First-principles data

| Compound | Case | Method | Remark | Built-in potential at zero displacement field (top minus bottom electron barrier) [V] |
|---|---|---|---|---|
| a shorted capacitor of polar (Pca21) Hf0.5Zr0.5O2 (001) between W(110) electrodes | 8 cation planes thick, ordered alloy, bcc W strained to fit the film, abrupt single-domain model, polarization counted from cubic fluorite, with 1/6 O added for each outermost cation at its top interface | PBEsol on r2SCAN+rVV10 geometries | not checked against measurements; such voltages were far off in lab checks, mostly with the wrong sign | -0.01 |
| shorted metal-ferroelectric-metal structure of Pca2_1 Hf0.5Zr0.5O2(001) with Mo(110) as top and bottom electrodes | 8 cation planes thick, ordered alloy, bcc Mo strained to fit the film, abrupt single-domain model, polarization counted from cubic fluorite, with La in place of all the outermost cations and 1/2 O removed for each outermost cation at its top interface | r2SCAN+rVV10 | not checked against measurements; such voltages were far off in lab checks, mostly with the wrong sign | 0.38 |
| shorted metal-ferroelectric-metal structure of Pca2_1 Hf0.5Zr0.5O2(111) with Ru(0001) as top and bottom electrodes | 6 cation planes thick, ordered alloy, hcp Ru strained to fit the film, abrupt single-domain model, polarization counted from cubic fluorite, with 1/2 O added for each outermost cation at its top interface | LDA on r2SCAN+rVV10 geometries | not checked against measurements; such voltages were far off in lab checks, mostly with the wrong sign | 0.33 |